Simulation summary

Cu3Au-type TaIr₃
functional: DFT (r2SCAN)
mean on-site force constant Φii of Ta: 213 N/m
mean on-site force constant Φii of Ir: 263 N/m

Cu₂CdSiSe₂S₂ [C2]
functional: DFT (r2SCAN)
mean on-site force constant Φii of Cu: 60 N/m
mean on-site force constant Φii of Cd: 86 N/m
mean on-site force constant Φii of Si: 248 N/m
mean on-site force constant Φii of Se: 146 N/m
mean on-site force constant Φii of S: 162 N/m

bismuth zinc oxide (Bi₂ZnO₆) [P3̄1m]
functional: DFT (r2SCAN)
mean on-site force constant Φii of Bi: 434 N/m
mean on-site force constant Φii of Zn: 66 N/m
mean on-site force constant Φii of O: 173 N/m

lanthanum palladium oxide (La₅Pd₂O₁₂) [C2/m]
functional: DFT (r2SCAN)
mean on-site force constant Φii of La: 173 N/m
mean on-site force constant Φii of Pd: 559 N/m
mean on-site force constant Φii of O: 148 N/m

sodium lithium iridium oxide (Na₂LiIrO₄) [P2/m]
functional: DFT (r2SCAN)
mean on-site force constant Φii of Na: 77 N/m
mean on-site force constant Φii of Li: 47 N/m
mean on-site force constant Φii of Ir: 668 N/m
mean on-site force constant Φii of O: 208 N/m

Fe2SeS3 [Pm]
functional: DFT (r2SCAN)
mean on-site force constant Φii of Fe: 278 N/m
mean on-site force constant Φii of Se: 247 N/m
mean on-site force constant Φii of S: 211 N/m

BaCuP [P-6m2]
functional: DFT (r2SCAN)
mean on-site force constant Φii of Ba: 71 N/m
mean on-site force constant Φii of Cu: 66 N/m
mean on-site force constant Φii of P: 97 N/m

intermetallic Ca₂Pt₃Al₉ [Cmcm]
functional: DFT (r2SCAN)
mean on-site force constant Φii of Ca: 111 N/m
mean on-site force constant Φii of Pt: 165 N/m
mean on-site force constant Φii of Al: 131 N/m